Simulation summary

crystal & symmetry & theory & result \\
\hline
LiSiBS4 & I-4 & r2SCAN & energy above hull 18 meV/atom; cohesive energy 4.31 eV/atom; density 2.25 g/cm³ \\
tetragonal Sc5Ru4In & P4/mmm & r2SCAN & formation energy -0.6 eV/atom \\
tetragonal lanthanum tantalate (LaTaO4) & I4_1/a & r2SCAN & electron density of states mass 9.8 m_e; effective density of conduction states at 300 K 7.6e+20 per cm³; distance to the next conduction band 0.00 eV; hole mass 3.4 m_e; hole density of states mass 11 m_e; effective density of valence states at 300 K 9.8e+20 per cm³ \\
cubic Ag3Sb4F24 & I-43d & r2SCAN & magnetic moment 0.0 μB/atom \\
SrMg2Au4 & I4/mmm & r2SCAN & width of hyperbolic range 0.00 eV; mean interband ε2 from 800 to 2500 nm 24 \\
tetragonal NH4CuCl3 & P-4m2 & HSE06 & sizes of the largest moments within atomic spheres (Cu) 0.67 μB \\
LaAgAl2 & Cmcm & r2SCAN & electrons per atom (filled shells, La 5d) 2.2; band centre from the Fermi level (filled shells, La 5d) -1.72 eV; electrons per atom (filled shells, La 4f) 0.1; band centre from the Fermi level (filled shells, La 4f) -1.44 eV; electrons per atom (filled shells, Ag 4d) 9.7; band centre from the Fermi level (filled shells, Ag 4d) -5.60 eV \\
orthorhombic SrMgZn2F8 & Cmmm & r2SCAN & elastic constant (C44) 11.5 GPa; elastic constant (C55) 46.4 GPa; elastic constant (C66) 14.6 GPa \\
orthorhombic Sc5ON4 & Immm & r2SCAN & permittivity at 633 nm (ε1) 2.0; permittivity at 633 nm (ε2) 0.49 \\
hexagonal Ti6RuSn2 & P-62m & r2SCAN & field gradient Vzz (Ru) 14.4 ×10²¹ V/m²; field gradient's asymmetry (Ru) 0.00; quadrupole coupling size (Ru) 160 MHz; highest NQR line (Ru) 48.0 MHz; field gradient Vzz (Sn) 19.1 ×10²¹ V/m²; field gradient's asymmetry (Sn) 0.00 \\
monoclinic Ti2FeP & P2_1/m & r2SCAN & mean Bader charge (Ti) 1.33 e; mean Bader charge (Fe) -1.05 e; mean Bader charge (P) -1.61 e \\
MgZnNI & Pnma & r2SCAN & field gradient Vzz (I) -12.4 ×10²¹ V/m²; field gradient's asymmetry (I) 0.07; quadrupole coupling size (I) 207 MHz; highest NQR line (I) 62.0 MHz \\
trigonal Mg4Nb2O9 & P-3c1 & r2SCAN & field gradient Vzz (Nb) 6.32 ×10²¹ V/m²; field gradient's asymmetry (Nb) 0.00; quadrupole coupling size (Nb) 48.9 MHz; highest NQR line (Nb) 8.15 MHz \\
monoclinic Rb2CeUN4 & P2/m & HSE06 & calculated least direct gap 2.75 eV; calculated band gap with spin-orbit coupling 2.32 eV; calculated least direct gap with spin-orbit coupling 2.52 eV \\
Li2Sc2IrPdSn2 & P-4m2 & r2SCAN & interband ε2 (3 eV) 17; interband ε2 (5 eV) 14 \\
orthorhombic MgZr3N & Cmcm & r2SCAN & states at the Fermi level per eV per atom of its element (Zr 4d) 0.65; states at the Fermi level per eV per atom of its element (N 2p) 0.042 \\